DFT results

When AlSb (F-43m) with 6.25% of the Sb atoms replaced by Se (1.1×10²¹ cm⁻³) (periodic array of neutral dopants, at the undoped r2SCAN+rVV10 lattice, no spin-orbit coupling) is calculated with LAK on r2SCAN geometries (remark: not checked against measurements; the mass is rough, as the band is strongly mixed), the v_doped/v_undoped (band velocity at the Fermi surface, supercell folding corrected) is 0.92.